Simulation summary

DFT-HSE06 gives Ba4VN4 (No. 2) a calculated lowest direct bandgap of 0.47 eV and a calculated E_gap with SO coupling of 0.37 eV. DFT-r2SCAN predicts that NaCaAlF6 (No. 163) has a crystal density of 2.98 g/cm³, an energy above the convex hull of competing phases of 14 meV per atom and a cohesion energy of 5.15 eV/atom. DFT-r2SCAN predicts that chalcopyrite silver aluminum selenide (No. 122) has an electronic contribution to the dielectric constant from r2SCAN of 6.12. DFT-r2SCAN predicts that the (100) Gd3Ni6Sn2 surface (No. 229) has an E_surf of 1.39 J/m^2. DFT-HSE06 predicts that Al3BC3 (No. 194) has a calculated lowest direct bandgap of 3.23 eV, a crystal density of 2.67 g/cm³ and an energy above the convex hull of competing phases of 6 meV per atom. In the lab, Al3BC3 (phase not stated) shows a density of 2.58 g/cm³ (ceramic). r²SCANh predicts that SrZr(AsO4)2 (No. 12) has a calculated energy gap of 5.21 eV. the study of a molecule's splitting in DFT (r²SCAN, on a path from the gas that only a learned potential relaxed) predicts that the (102) surface of InAlN2 (I-42d) (remark: on (102)) has a r2SCAN E_act for surface dissociation of H2 (gas-phase initial state) of 0 eV. DFT-r2SCAN gives the (0001) surface of BiGaTeO6 (P312) a r2SCAN energy change on adsorption of H2 without dissociation of -0.08 eV. r²SCAN+rVV10 predicts that Tl3GeTe3 (No. 2) has a magnetic moment per atom of 0.00 μ_B/atom. r²SCAN+rVV10 gives Ga3SiCN3 (No. 31) a magnetic moment per atom of 0.00 μ_B/atom. r²SCAN+rVV10 predicts that ordered Mg0.5Hg0.25Cd0.25Se (No. 115) has a ΔHf of -0.96 eV/atom. DFT-r2SCAN gives YRhGe (Pnma) an average volume per atom of 18.7 Å^3/atom.